| Compound | System | Functional | Remark | log10 of the forward rate constant from the adsorbed state (s⁻¹) at 250 °C |
|---|---|---|---|---|
| amorphous SiO₂ with a methylated surface, used as a model of SiOCH, having 2.8 Si-CH₃ and 1.4 OH per square nanometer | reaction acetone → C3H6O(CH3)* (in which the surface's Si-C bond parts, with what it took from the surface in brackets), 1.45 nm² periodic slab, gas held at 10 Pa | transition-state theory on HSE06-D3(BJ)//r²SCAN+rVV10 | r2SCAN+rVV10 missed its lab check on sticking probabilities; one patch of a glass that a learned potential made; the slab may have a lower form; with estimated vibrations | -18.1 |